{"compound": "amorphous SiO2 with 4.1 OH per nm²", "system": "Mo(CO)6 adsorbed on a full inhibitor layer of CF3COOH (bound by CF3COOH + OH* → C2O2F3* + H2O; 3.4 per nm²), 1.45 nm² cell", "method": "HSE06-D3(BJ)//r2SCAN+rVV10", "remark": "not checked against measurements; one patch of a glass that a learned potential made; the slab has a lower form", "molecular ΔE_ads (negative for binding) [eV]": -0.51}